Computed values

the symmetric [1-100]-tilt grain boundary on (11-21) in hcp Ti (pulled along its normal at 0 K with the lateral lattice held, 36-site bicrystal 5.1 Å across at its narrowest with boundaries 13 Å apart, 450 eV cutoff, strain counted from the clean bicrystal's length) was studied in r²SCAN (remark: a lower structure of the boundary may exist; the cell's two boundaries interact; not fully relaxed), where its radius of the largest void, to the nearest nucleus (at 36% strain) equals 3.4 Å and its largest lateral slip between neighbouring atoms (at 36% strain) equals 1.5 Å.
Within r²SCAN-D4//ωB97X-D3(BJ), the vapor-phase conversion of RuHCl(CO)3 and SiH4 into RuH2(CO)3 and SiH3Cl by exchange of ligands (remark: not checked against measurements) is found to have a reaction enthalpy at 298 K of 5.5 kJ/mol.
The O atom (of those within 4 Å) whose 1s level changes most at an O vacancy holding one H (charge -1; with two electrons trapped on metals) in In-Zn-O in the amorphous phase (In:Zn at. ratio 1:1) was studied in r²SCAN ΔSCF (remark: not checked against measurements; a learned potential made the glass; without the cell's charged background, about 0.2 eV higher per unit of positive charge; most sites may ionize in a larger cell; some sites aren't minima in HSE06; most sites are probably less stable than at charge +1), where its core-level O 1s binding-energy shift (relative to its element's mean in the defect-free film, mean over 18 sites) equals -0.34 eV, its core-level O 1s binding-energy shift (relative to its element's mean in the defect-free film, lowest of 18 sites) equals -1.43 eV, its core-level O 1s binding-energy shift (relative to its element's mean in the defect-free film, highest of 18 sites) equals 0.31 eV, its core-level O 1s binding-energy shift (relative to its element's mean in the defect-free film, mean over the 8 sites where it's bonded to 2 In and 2 Zn) equals -0.33 eV, its core-level O 1s binding-energy shift (relative to its element's mean in the defect-free film, mean over the 3 sites where it's bonded to 3 In and 1 Zn) equals -0.07 eV and its core-level O 1s binding-energy shift (relative to its element's mean in the defect-free film, mean over the 4 sites where it's bonded to 1 In and 3 Zn) equals -0.51 eV.
An O atom (bonded to 1 In and 2 Ga; 2.58 Å from the defect) at an O vacancy (charge +2; the missing O was bonded to 2 Ga; nearest metals Ga at 2.2 Å, Ga at 2.7 Å, Ga at 2.9 Å, In at 3.4 Å and In at 3.5 Å) in amorphous In-Ga oxide (In:Ga = 1:2) was studied in HSE06 on r²SCAN geometries (remark: such values missed their lab check; a learned potential made the glass), where its quadrupole coupling C_Q of ¹⁷O equals 5.60 MHz.
Within DD-PBE0 on HSE06 geometries, Fe_Si in zinc blende Si0.5Ge0.5 (an ordered alloy, charge -1, spin 5/2, about Td symmetry, nucleus: Fe with 4 Ge at 2.43 Å, part of the defect and with the most spin) (remark: transition-metal guests' couplings missed their lab check; the ground state is unsure; the orbital term is left out, and may be large) is found to have an isotropic ⁵⁷Fe hyperfine coupling a of -4.39 MHz and an axial ⁵⁷Fe hyperfine coupling b (A∥ = a + 2b) of 0.00 MHz.
Within transition-state theory on HSE06-D3(BJ)//r²SCAN+rVV10 with a CCSD(T) cluster correction, the reaction O-AlEt2* + N2H4 → O-AlEt(NHNH2)* + C2H6 (co-reactant's ligand exchange; following O-H* + AlEt3 → O-AlEt2* + C2H6; the grafted Al is bonded to one O and one OH of the surface) on α-cristobalite SiO2(101) surface with 4.9 single silanol groups/nm² (1.63 nm² cell) (remark: r2SCAN+rVV10 missed its lab check on barriers) is found to have a log10 of the rate constant of crossing the barrier in s⁻¹ (from the adsorbed state, 100 °C) of 0.0, a log10 of the rate constant of crossing the barrier in s⁻¹ (from the adsorbed state, 200 °C) of 2.6, a log10 of the rate constant of crossing the barrier in s⁻¹ (from the adsorbed state, 300 °C) of 4.3 and a log10 of the rate constant of crossing the barrier in s⁻¹ (from the adsorbed state, 400 °C) of 5.5.
An In atom (bonded to 6 O; 2.79 Å from the defect) at an O vacancy with one H 3.3 Å away (charge -1; as H on metal; the missing O was bonded to 3 In and 1 Zn; the metals nearest to the vacant site are In at 1.7 Å, In at 2.1 Å, In at 2.5 Å, In at 2.7 Å and Zn at 3.7 Å) in a-InGaZnO (In:Ga:Zn = 3:1:2) was studied in HSE06 on r²SCAN geometries (remark: such values missed their lab check, which had only other elements; a learned potential made the glass; it may ionize in a larger cell; metals trap two of the electrons, and in HSE06 such forms are almost never as stable as charge +1), where its quadrupole coupling C_Q of ¹¹⁵In equals -183 MHz.
Within binary-encounter-Bethe (BEB) theory on Hartree-Fock orbitals with an ωB97M-V threshold, gaseous Mg(OH)2 (name: dihydroxomagnesium) (remark: this method missed its lab check) is found to have a peak total electron-impact ionization cross section of 6.45 Å².
the reaction (CH3)2NNH2* → N(CH3)2* + NH2* on Rh(111) precovered with 2.5 Me-amd per nm² (1.57 nm² cell, Me-amd: N,N'-dimethylacetamidinate) was studied in harmonic transition-state theory on optB88-vdW//rev-vdW-DF2 (remark: the same calculation in rev-vdW-DF2 missed its lab check on clean surfaces' barriers; may be too fast, as any rise to the separated fragments isn't counted), where its log10 of the forward rate constant in s⁻¹ (200 °C) equals 10.5, its log10 of the forward rate constant in s⁻¹ (300 °C) equals 11.0 and its log10 of the forward rate constant in s⁻¹ (400 °C) equals 11.4.
Within HSE06, Tc_Ge in rutile GeO2 (net spin 2 μB at charge +1 and 3 μB at charge 0) (remark: such values missed their lab check) is found to have a relaxation energy (charge +1, from the geometry of charge 0) of 0.84 eV, a Huang Rhys factor (charge +1, from the geometry of charge 0) of 11, an effective phonon energy (charge +1, along the +1/0 configuration coordinate) of 67 meV, a relaxation energy (charge 0, from the geometry of charge +1) of 0.90 eV, a Huang Rhys factor (charge 0, from the geometry of charge +1) of 12 and an effective phonon energy (charge 0, along the +1/0 configuration coordinate) of 69 meV.
Within HSE06, the F_O–Al_Zr center in ordered Hf0.5Zr0.5O2 (Pc) (polar orthorhombic phase, Hf and Zr in alternate (001) planes, charge +1, spin 1/2, on the O site with 2 Hf and 1 Zr at a mean 2.11 Å, about C1 symmetry, nucleus: F with 2 Hf at 2.11 to 2.26 Å and 1 Al at 2.29 Å, part of the defect, 2.92 Å from the atom with the most spin) (remark: a lower, rearranged state exists) is found to have a net spin on the atom (in its Voronoi cell) of -0.002 electrons.
An O atom (bonded to 2 Ga and 1 Zn; 3.66 Å from the defect) at an O vacancy (charge 0; the missing O was bonded to 2 Ga and 1 Zn; nearest metals Zn at 1.5 Å, Ga at 1.8 Å, Ga at 2.1 Å, Zn at 3.1 Å and Zn at 3.3 Å) in a-InGaZnO (In:Ga:Zn = 1:1:2) was studied in HSE06 on r²SCAN geometries (remark: such values missed their lab check; a learned potential made the glass; includes a lasting rearrangement of the glass), where its quadrupole coupling C_Q of ¹⁷O equals 5.27 MHz.
An O atom (bonded to 1 In, 1 Ga and 1 Zn; 3.86 Å from the defect) at interstitial H (charge -1; as H on metal; nearest metals Zn at 1.6 Å, Ga at 1.7 Å, Ga at 3.2 Å, Ga at 3.5 Å and Zn at 3.6 Å) in amorphous In-Ga-Zn oxide (In:Ga:Zn = 2:3:1) was studied in r²SCAN (remark: not checked against measurements; a learned potential made the glass; usually not the lowest form at this charge; without the cell's charged background, about 0.2 eV higher per unit of positive charge; with the core hole its sign may differ), where its initial-state O 1s binding-energy shift (relative to its element's mean in the defect-free film) equals -0.57 eV and its initial-state O 1s binding-energy shift (relative to the same atom without the defect) equals 0.09 eV.
One He atom in non-crystalline Sc2O3 was studied in transition-state theory on PBE0-D3(BJ) on r²SCAN+rVV10 geometries (remark: not checked against measurements; a learned potential made the glass; uncertain by an order of magnitude or more; a real film may be far more permeable; in some cells a lower path may be missing), where its log10 of the permeability in mol/(m s Pa) (dilute gas, 25 °C, median over 5 cells) equals -42.6, its log10 of the permeability in mol/(m s Pa) (dilute gas, 200 °C, median over 5 cells) equals -31.8 and its log10 of the permeability in mol/(m s Pa) (dilute gas, 400 °C, median over 5 cells) equals -26.4.
Si on Ge's site in Ge4Se3S (P-1) (an ordered alloy, on the 2i site with 1 S + 2 Se neighbours at a mean 2.53 Å, with the pure elements as reservoirs) was studied in HSE06 (remark: not checked against measurements), where its formation energy with Fermi level in mid gap equals 0.41 eV, its most stable charge with Fermi level in mid gap equals 0.00 e and its formation energy with Fermi level at valence band top (charge 0) equals 0.41 eV.
A surface Zr atom (bonded to 6 O, and to Cl of the adsorbate; 1.5 Å below the adsorbate-free surface's top heavy atom) beside intact adsorbed AlMe2Cl on hydroxylated monoclinic ZrO2(-111), with 4.5 bridging OH per nm² (coverage 0.75 per nm²) was studied in r²SCAN on r²SCAN+rVV10 geometries (remark: partly dissociated, with a bond stretched by over 18%; a bond of the surface opens), where its Bader charge of Zr (ground state) equals 2.64 e and its Bader charge of Zr (with the core hole, counting its charge) equals 2.68 e.